According to DFT-r2SCAN, Co2PuSi2 (space group Fmmm, #69) (+1.5% [100] uniaxial strain) has a magnetic moment of 0.01 μB/atom.
At the DFT-r2SCAN level, MgIrF6 (space group R-3) shows a magnetic moment of 0.12 μB/atom.
According to PBEsol+SOC, ErRbS2 (space group R-3m, #166) (at 6 gigapascals) has a magnetic moment of 0.72 μB/atom.
According to DFT-HSE06, Li7Mn5O12 (space group P2/m) (-3% biaxial strain in the (100) plane, other dimensions held) has a magnetic moment of 0.50 μB/atom.
According to DFT-PBEsol, Ni12Pt3Fe (space group P4/mmm, #123) has a magnetic moment of 0.72 μB/atom.
At the DFT-PBEsol level, AgGdOTe (space group P4/nmm, #129) shows a magnetic moment of 1.75 μB/atom.
According to DFT-r2SCAN, InNi2U2 (space group P4/mbm, #127) (+2.4% (001) biaxial strain, out-of-plane dimension fixed) has a magnetic moment of 0.78 μB/atom.
At the TPSS level, Mg6MnAs2 (space group P-62m) (+1.5% uniaxial strain along [0001]) shows a magnetic moment of 0.43 μB/atom.